Zn$_3$NiHf$_4$ (space group P4/mmm) by r²SCAN -> worst-axis ρ$_{0λ}$ 98.6 ×10⁻¹⁶ Ω m²
Pd$_2$Ti$_3$Hf (space group P4mm) by r²SCAN -> Im ε$_{inter}$ at ħω = 3 eV 11, Im ε$_{inter}$ at ħω = 5 eV 10
Ca2Co (space group I4/mmm) by r²SCAN -> calculated band-gap energy 0.00 eV
Ni$_4$La$_2$GeAs$_3$ (space group P$\bar{4}$m2) by r²SCAN -> unscreened Drude plasma frequency ħω_p 3.71 eV, lowest of the three principal unscreened plasma energies 2.79 eV, lowest bulk plasmon energy 15.79 eV, percentage of solar radiation absorbed by an opaque slab 48 %, luminous transmittance T$_{lum}$ for a 10 nm thin film 32 %, hyperbolic bandwidth 0.00 eV
FeRhP6 (space group No. 12) by r²SCAN -> plasma frequency ω$_p$ 0.68 eV, square root of the mean-square Fermi velocity 2.19 ×10⁵ m/s, ρλ 248 ×10⁻¹⁶ Ω m², minimum plasma frequency 0.63 eV, largest principal plasma frequency 0.72 eV, product of bulk resistivity and mean free path (ρ$_{0λ}$) along the optimal axis 210 ×10⁻¹⁶ Ω m²
SrPd4In (space group F-43m) by r²SCAN -> Im ε$_{inter}$ at ħω = 0.5 eV 18, Im ε$_{inter}$ at ħω = 0.75 eV 34, Im ε$_{inter}$ at ħω = 1 eV 57, Im ε$_{inter}$ at ħω = 1.25 eV 41, Im ε$_{inter}$ at ħω = 1.5 eV 30, Im ε$_{inter}$ at ħω = 2 eV 21
CdPt$_5$As (space group P4/mmm) by r²SCAN -> Pt 5d orbital occupancy per atom 9.0, band center ε_5d − E$_F$ of occupied Pt states -2.98 eV, Cd 4d orbital occupancy per atom 10, band center ε_4d − E$_F$ of occupied Cd states -8.57 eV, As 4s orbital occupancy per atom 1.6, band center ε_4s − E$_F$ of occupied As states -12.63 eV
BiRu$_6$La$_{12}$ (space group Im$\bar{3}$) by r²SCAN -> lanthanum electric field gradient (V$_{zz}$) -12.3 ×10²¹ V/m², lanthanum electric field gradient (EFG) asymmetry parameter 0.36, absolute value of eQV_zz/h at the lanthanum nucleus 61.3 MHz, highest zero-field quadrupole resonance frequency of the La nuclei 13.0 MHz, ruthenium electric field gradient (V$_{zz}$) 6.03 ×10²¹ V/m², ruthenium electric field gradient (EFG) asymmetry parameter 0.98
Mg$_8$La$_5$Ge$_8$ (space group C2/m) by r²SCAN -> d$_{NN}$(Ge–Ge) 2.59 Å, Mg–Ge nearest-neighbor distance 2.63 Å, La–Ge nearest-neighbor distance 3.09 Å
NpTh$_2$Ba$_3$N$_6$ (space group C2/m) by r²SCAN -> N(E$_F$) with SOC 0.22 per eV per atom
La9In2Sn (space group P4/mmm) by r²SCAN -> La 5d orbital occupancy per atom 2.3, band center ε_5d − E$_F$ of occupied La states -1.10 eV, La 4f orbital occupancy per atom 0.1, band center ε_4f − E$_F$ of occupied La states -0.79 eV, In 5s orbital occupancy per atom 1.2, band center ε_5s − E$_F$ of occupied In states -5.15 eV
RhY$_2$Si$_2$ (space group P4/mbm) by r²SCAN -> unscreened Drude plasma frequency ħω_p 3.09 eV, lowest bulk plasmon energy 16.15 eV, percentage of solar radiation absorbed by an opaque slab 53 %, luminous transmittance T$_{lum}$ for a 10 nm thin film 25 %, hyperbolic bandwidth 0.00 eV, mean imaginary dielectric constant ε₂ due to interband transitions at wavelengths of 800 to 2500 nm 19
Al$_2$Au$_3$Cu$_2$ (space group C2/m) by r²SCAN -> ⟨q$_{Bader}$⟩(Cu) -0.35 e, ⟨q$_{Bader}$⟩(Au) -0.91 e, ⟨q$_{Bader}$⟩(Al) 1.72 e
AuSb$_2$Se (space group C2/m) by r²SCAN -> N(E$_F$) with SOC 0.51 per eV per atom
TiTaCo (space group Fmmm) by r²SCAN -> volume per atom 15.0 A^3/atom
Zr3Cu2Zn9 (space group Immm) by r²SCAN -> d$_{NN}$(Zn–Zn) 2.40 Å, Cu–Zn nearest-neighbor distance 2.48 Å, Zr–Cu nearest-neighbor distance 2.86 Å, Zr–Zn nearest-neighbor distance 2.93 Å
Cr2Pd4Au3 (space group C2/m) by r²SCAN -> formation enthalpy -0.17 eV atom⁻¹
Al$_2$Sr$_5$Sb$_6$ (space group Pnma) by r²SCAN+rVV10 -> electron band mass 1.40 m_0
AuCu$_2$Ti (space group Fm$\bar{3}$m) by r²SCAN -> rigidity modulus 52.1 GPa, Young modulus 142 GPa, Poisson's ratio ν 0.36, volumetric mass density 11.1 g cm⁻³, inverse volume compressibility 169 GPa, Ranganathan–Ostoja-Starzewski anisotropy index 6.8
InBrCl4 (space group C2/c) by r²SCAN+rVV10 -> electron effective mass at 5° from the normal to the bc plane 3.6 m_0, electron m* at 5° relative to the c axis 7.8 m_0, b-axis electron effective mass 18 m_0
SnPdSc (space group P$\bar{6}$2c), recoil-free γ-ray resonance absorption by tin-119 by r²SCAN -> Sn isomer shift relative to CaSnO$_3$ or SnO$_2$ 1.69 mm/s, quadrupole splitting ΔE$_Q$ of Sn 1.00 mm/s, tin electric field gradient (V$_{zz}$) -10.9 ×10²¹ V/m², tin electric field gradient (EFG) asymmetry parameter 0.82
Au7InAl2 (space group I4/mmm) by r²SCAN -> mean Au Bader volume 22.4 Å³, mean In Bader volume 15.8 Å³, mean Al Bader volume 5.6 Å³
MoSnMgO$_6$ (space group P4$_2$nm) by r²SCAN -> calculated direct band gap with SOC 1.51 eV
Sc$_4$SbPSe$_2$ (space group P2/m) by r²SCAN -> mean imaginary dielectric constant ε₂ due to interband transitions at wavelengths of 800 to 2500 nm 6.7